First-principles data

Ta2VRu3Si3 [Amm2] | DFT (PBEsol) | net magnetic moment 0.04 μB per atom
NiPt [R-3m] | DFT (PBEsol) | net magnetic moment 0.51 μB per atom [measured: NiPt (disordered, Fm-3m): saturation moment per atom 0.25 μB (disordered, vibrating sample magnetometer)]
CoF2, sheet | HSE06 hybrid DFT | net magnetic moment 1.00 μB per atom
WNb2VO8 [Pm] | DFT-LDA | net magnetic moment 0.14 μB per atom
BaFePO5 [C2] | PBE+U | net magnetic moment 0.21 μB per atom
CoPtAgAl [P4mm] | SCAN | net magnetic moment 0.40 μB per atom
La4CoCd [F-43m] | DFT (PBE) | net magnetic moment 0.00 μB per atom
CuNi3O4 [Fmmm] | rev-vdW-DF2 | net magnetic moment 0.37 μB per atom
VAsBr [Cmmm], pressurized to 1 GPa | DFT (PBEsol) | net magnetic moment 0.00 μB per atom
FeCoMnNi [Pmmm], [100] axis strained uniaxially by +2% | revTPSS | net magnetic moment 1.20 μB per atom [measured: unstrained FeCoMnNi (fcc, Fm-3m): saturation moment per atom 0.19 μB (as-cast, not at 0 K)]
Na2Mn2PAs [P4mm], AFM, alternating (001) planes | r2SCAN meta-GGA | net magnetic moment 0.00 μB per atom
Fe2Pt3Ni3 [P4mm], +2% biaxial strain in the (001) plane | DFT (PBE) | net magnetic moment 1.15 μB per atom